Computed values

Crystal; System; Functional; Remark; Average bond length d_av of Ba [Å]; Shortest bond distance involving barium [Å]; Effective coordination number of Ba; Largest barium shift from the ideal position [Å]; Average bond length d_av of Y [Å]; Shortest bond distance involving yttrium [Å]
(Y, Al) co-substituted perovskite BaTiO₃ (4 Y on Ba sites and 4 Al on Ti sites per 8 formula units); one special quasirandom structure, stress-free, space group P1; r²SCAN+rVV10; not checked against measurements; 2.748; 2.572; 10.9; 0.07; 2.439; 2.303